DFT results

tetragonal SrHfTaIr₂ [I4̄m2] / r2SCAN / states at Fermi level with spin-orbit coupling: 0.58 per eV per atom
tetragonal Gd₂SnH₂ [I4/mmm] / r2SCAN / states at Fermi level with spin-orbit coupling: 0.08 per eV per atom
triclinic Li₄ZrNbTe₂O₁₂ [P1] / r2SCAN / states at Fermi level with spin-orbit coupling: 0.12 per eV per atom
orthorhombic La₃SbTe₂ [Immm] / r2SCAN+rVV10 / states at Fermi level with spin-orbit coupling: 0.52 per eV per atom
tetragonal Ti₅AuIn₄ [P4/mmm] / r2SCAN / states at Fermi level with spin-orbit coupling: 0.58 per eV per atom
hexagonal Ta₂CAs [P6₃/mmc] / r2SCAN / states at Fermi level with spin-orbit coupling: 0.28 per eV per atom
tetragonal Ta₄FeB [P4/mcc] / r2SCAN / states at Fermi level with spin-orbit coupling: 0.54 per eV per atom / cohesive energy with spin-orbit coupling: 7.07 eV/atom
rhombohedral Pt₂Cu₃ [R3̄m] / r2SCAN / states at Fermi level with spin-orbit coupling: 0.37 per eV per atom / cohesive energy with spin-orbit coupling: 4.53 eV/atom
orthorhombic Mn₂PdAu [Pmmm] / r2SCAN / states at Fermi level with spin-orbit coupling: 0.34 per eV per atom
orthorhombic Sc₂Pt₃Si₅ [Cmc2₁] / r2SCAN / states at Fermi level with spin-orbit coupling: 0.17 per eV per atom / cohesive energy with spin-orbit coupling: 5.53 eV/atom
tetragonal CaScBi [P4/nmm] / r2SCAN+rVV10 / states at Fermi level with spin-orbit coupling: 0.71 per eV per atom
orthorhombic HfNi₂Pt [Cmcm] / r2SCAN / states at Fermi level with spin-orbit coupling: 0.22 per eV per atom / cohesive energy with spin-orbit coupling: 5.82 eV/atom
rhombohedral Tl₃Ce₃SnS₈ [R3̄m] / r2SCAN+rVV10 / states at Fermi level with spin-orbit coupling: 0.79 per eV per atom
triclinic Ra₂Os₇O₁₈ [P1̄] / r2SCAN / states at Fermi level with spin-orbit coupling: 0.34 per eV per atom
body-centered tetragonal protactinium / r2SCAN / states at Fermi level with spin-orbit coupling: 2.13 per eV per atom
tetragonal TaW₈ [I4/mmm] / r2SCAN / states at Fermi level with spin-orbit coupling: 0.34 per eV per atom / cohesive energy with spin-orbit coupling: 7.64 eV/atom
monoclinic AgPtTe₄ [P2/m] / r2SCAN+rVV10 / states at Fermi level with spin-orbit coupling: 0.43 per eV per atom
LaPt3Ge [I4mm] / r2SCAN / states at Fermi level with spin-orbit coupling: 0.57 per eV per atom
monoclinic Sr₃Pd₂Sn₄ [C2/m] / r2SCAN / states at Fermi level with spin-orbit coupling: 0.24 per eV per atom
Hf4NSe5 [C2/m] / r2SCAN / states at Fermi level with spin-orbit coupling: 0.27 per eV per atom
rhombohedral SnAs₂Po₄ [R3̄m] / r2SCAN+rVV10 / states at Fermi level with spin-orbit coupling: 0.09 per eV per atom
Zr6PtBi2 [P-62m] / r2SCAN / states at Fermi level with spin-orbit coupling: 0.64 per eV per atom
tetragonal MnFePt₄Ga₂ [P4/mmm] / r2SCAN / states at Fermi level with spin-orbit coupling: 0.39 per eV per atom
MgHf2P3 [P-3m1] / r2SCAN / states at Fermi level with spin-orbit coupling: 0.20 per eV per atom / cohesive energy with spin-orbit coupling: 5.18 eV/atom
hexagonal Sc₆IrBi₂ [P6̄2m] / r2SCAN / states at Fermi level with spin-orbit coupling: 0.65 per eV per atom
tetragonal BiSc₄Te₃ [I4/mmm] / r2SCAN+rVV10 / states at Fermi level with spin-orbit coupling: 0.62 per eV per atom
tetragonal Sr₂Cu₄BiAs₃ [P4̄m2] / r2SCAN / states at Fermi level with spin-orbit coupling: 0.26 per eV per atom
Ba2Pd6SnSi [C2/m] / r2SCAN / states at Fermi level with spin-orbit coupling: 0.42 per eV per atom
tetragonal SrCu₉Sn₄ [I4/mcm] / r2SCAN / states at Fermi level with spin-orbit coupling: 0.19 per eV per atom
tetragonal Ir₂MnGa [P4/mmm] / r2SCAN / states at Fermi level with spin-orbit coupling: 0.40 per eV per atom
tetragonal EuRhIrSi₂ [I4̄m2] / r2SCAN / states at Fermi level with spin-orbit coupling: 0.63 per eV per atom
monoclinic Tl₂CrV₂Se₆ [C2/m] / r2SCAN / states at Fermi level with spin-orbit coupling: 0.27 per eV per atom